DFT results

compound & symmetry & case & theory & result \\
\hline
rhombohedral magnesium manganese iridium oxide Mg$_2$MnIrO$_6$ & R3 & 193Ir Mössbauer parameters & r²SCAN & quadrupole splitting (Ir) 2.56 mm/s; field gradient Vzz (Ir) 16.6 ×10²¹ V/m²; field gradient's asymmetry (Ir) 0.00 \\
tetragonal zirconium titanium gold carbide Zr$_2$TiAuC & P4/mmm & 197Au Mössbauer parameters & r²SCAN & quadrupole splitting (Au) -0.57 mm/s; field gradient Vzz (Au) -5.34 ×10²¹ V/m²; field gradient's asymmetry (Au) 0.00 \\
tetragonal intermetallic SrMg$_2$IrGa & P4/mmm & 193Ir Mössbauer parameters & r²SCAN & quadrupole splitting (Ir) -2.42 mm/s; field gradient Vzz (Ir) -15.7 ×10²¹ V/m²; field gradient's asymmetry (Ir) 0.00 \\
tetragonal intermetallic Hf$_2$RhAu & P4/mmm & 197Au Mössbauer parameters & r²SCAN & quadrupole splitting (Au) -0.28 mm/s; field gradient Vzz (Au) -2.60 ×10²¹ V/m²; field gradient's asymmetry (Au) 0.00 \\
orthorhombic strontium iridium silicide Sr$_2$IrSi$_3$ & Fmmm & 193Ir Mössbauer parameters & r²SCAN & quadrupole splitting (Ir) 5.00 mm/s; field gradient Vzz (Ir) 32.4 ×10²¹ V/m²; field gradient's asymmetry (Ir) 0.02 \\
SrIr2Al9 & P6/mmm & 193Ir Mössbauer spectrum & r²SCAN & quadrupole splitting (Ir) -1.21 mm/s; field gradient Vzz (Ir) -7.84 ×10²¹ V/m²; field gradient's asymmetry (Ir) 0.00 \\
Ag6AuSn & P-6m2 & 197Au Mössbauer spectrum & r²SCAN & quadrupole splitting (Au) -0.21 mm/s \\
tetragonal intermetallic Mg$_5$PdAu$_2$Sn$_2$ & P4/mbm & 197Au Mössbauer parameters & r²SCAN & quadrupole splitting (Au) 1.22 mm/s; field gradient Vzz (Au) 11.4 ×10²¹ V/m²; field gradient's asymmetry (Au) 0.25 \\
Co4Ni15Ir & P4/mmm & 193Ir Mössbauer spectrum & r²SCAN & quadrupole splitting (Ir) -0.60 mm/s; field gradient Vzz (Ir) -3.88 ×10²¹ V/m²; field gradient's asymmetry (Ir) 0.00 \\
tetragonal gold copper germanide Au$_2$CuGe & P4/mmm & 197Au Mössbauer parameters & r²SCAN & quadrupole splitting (Au) -1.71 mm/s; field gradient Vzz (Au) -16.1 ×10²¹ V/m²; field gradient's asymmetry (Au) 0.00 \\
Zr6IrN4 & Cmcm & 193Ir Mössbauer spectrum & r²SCAN & quadrupole splitting (Ir) 5.67 mm/s; field gradient Vzz (Ir) 35.2 ×10²¹ V/m²; field gradient's asymmetry (Ir) 0.51 \\
tetragonal cesium gold bromide Cs$_2$AuBr$_7$ & I4/mmm & 197Au Mössbauer parameters & r²SCAN+rVV10 & quadrupole splitting (Au) 0.53 mm/s; field gradient Vzz (Au) 4.98 ×10²¹ V/m²; field gradient's asymmetry (Au) 0.00 \\
monoclinic intermetallic La$_3$Au$_2$In$_4$ & C2/m & 197Au Mössbauer parameters & r²SCAN & quadrupole splitting (Au) 4.02 mm/s; field gradient Vzz (Au) 37.7 ×10²¹ V/m²; field gradient's asymmetry (Au) 0.17 \\
BaAu2Ge2 & I4/mmm & 197Au Mössbauer spectrum & r²SCAN & quadrupole splitting (Au) -0.13 mm/s; field gradient Vzz (Au) -1.23 ×10²¹ V/m²; field gradient's asymmetry (Au) 0.00 \\
tetragonal Al$_2$IrCoFe$_2$Ti$_2$ & P-4m2 & 193Ir Mössbauer parameters & r²SCAN & quadrupole splitting (Ir) 0.25 mm/s; field gradient Vzz (Ir) 1.60 ×10²¹ V/m²; field gradient's asymmetry (Ir) 0.00 \\
La2Y3Au2 & C2/m & 197Au Mössbauer spectrum & r²SCAN & quadrupole splitting (Au) 2.71 mm/s; field gradient Vzz (Au) 24.4 ×10²¹ V/m²; field gradient's asymmetry (Au) 0.53 \\
monoclinic AuRb$_4$H$_2$F & P2/m & 197Au Mössbauer parameters & r²SCAN+rVV10 & quadrupole splitting (Au) 0.47 mm/s; field gradient Vzz (Au) 4.35 ×10²¹ V/m²; field gradient's asymmetry (Au) 0.31 \\
Sc4RhPd2Au & R-3m & 197Au Mössbauer spectrum & r²SCAN & quadrupole splitting (Au) -0.04 mm/s; field gradient Vzz (Au) -0.39 ×10²¹ V/m²; field gradient's asymmetry (Au) 0.00 \\
tetragonal intermetallic Y$_3$PtAu$_2$ & P4/mmm & 197Au Mössbauer parameters & r²SCAN & quadrupole splitting (Au) 0.05 mm/s \\
tetragonal intermetallic Ba$_2$PdAu & P4/mmm & 197Au Mössbauer parameters & r²SCAN & quadrupole splitting (Au) -0.29 mm/s; field gradient Vzz (Au) -2.71 ×10²¹ V/m²; field gradient's asymmetry (Au) 0.00 \\
monoclinic intermetallic BaAuSn$_2$ & C2/c & 197Au Mössbauer parameters & r²SCAN & quadrupole splitting (Au) 1.20 mm/s; field gradient Vzz (Au) 10.8 ×10²¹ V/m²; field gradient's asymmetry (Au) 0.54 \\
hexagonal intermetallic Zr$_6$IrSn$_2$ & P-62m & 193Ir Mössbauer parameters & r²SCAN & quadrupole splitting (Ir) 7.42 mm/s; field gradient Vzz (Ir) 48.1 ×10²¹ V/m²; field gradient's asymmetry (Ir) 0.00 \\
orthorhombic iridium platinum boride IrPtB & Fdd2 & 193Ir Mössbauer parameters & r²SCAN & quadrupole splitting (Ir) -2.02 mm/s; field gradient Vzz (Ir) -11.9 ×10²¹ V/m²; field gradient's asymmetry (Ir) 0.81 \\
orthorhombic InZn$_2$Ir$_2$NiZr$_3$ & Amm2 & 193Ir Mössbauer parameters & r²SCAN & quadrupole splitting (Ir) 5.00 mm/s; field gradient Vzz (Ir) 32.2 ×10²¹ V/m²; field gradient's asymmetry (Ir) 0.19 \\
tetragonal intermetallic Pd$_2$AuIn$_2$ & P4/mbm & 197Au Mössbauer parameters & r²SCAN & quadrupole splitting (Au) 1.80 mm/s; field gradient Vzz (Au) 16.9 ×10²¹ V/m²; field gradient's asymmetry (Au) 0.00 \\
V6AuSn & Amm2 & 197Au Mössbauer spectrum & r²SCAN & quadrupole splitting (Au) -0.16 mm/s; field gradient Vzz (Au) -1.55 ×10²¹ V/m²; field gradient's asymmetry (Au) 0.05 \\
trigonal magnesium platinum iridium oxide MgPtIrO$_6$ & P-31c & 193Ir Mössbauer parameters & r²SCAN & quadrupole splitting (Ir) 1.00 mm/s; field gradient Vzz (Ir) 6.47 ×10²¹ V/m²; field gradient's asymmetry (Ir) 0.04 \\
monoclinic intermetallic La$_8$AuSn$_2$ & C2/m & 197Au Mössbauer parameters & r²SCAN & quadrupole splitting (Au) -0.66 mm/s; field gradient Vzz (Au) -6.18 ×10²¹ V/m²; field gradient's asymmetry (Au) 0.04 \\
tetragonal intermetallic Y$_5$Fe$_2$Au & I4/mcm & 197Au Mössbauer parameters & r²SCAN & quadrupole splitting (Au) -0.01 mm/s; field gradient Vzz (Au) -0.11 ×10²¹ V/m²; field gradient's asymmetry (Au) 0.00 \\
Li2Au & Pnma & 197Au Mössbauer spectrum & r²SCAN & quadrupole splitting (Au) 1.25 mm/s; field gradient Vzz (Au) 10.2 ×10²¹ V/m²; field gradient's asymmetry (Au) 0.99 \\
monoclinic barium iridium phosphide BaIr$_2$P$_2$ & C2/c & 193Ir Mössbauer parameters & r²SCAN & quadrupole splitting (Ir) 2.93 mm/s; field gradient Vzz (Ir) 17.2 ×10²¹ V/m²; field gradient's asymmetry (Ir) 0.82 \\
tetragonal intermetallic Sc$_2$MgIr & P4/mmm & 193Ir Mössbauer parameters & r²SCAN & quadrupole splitting (Ir) -1.09 mm/s; field gradient Vzz (Ir) -7.07 ×10²¹ V/m²; field gradient's asymmetry (Ir) 0.00 \\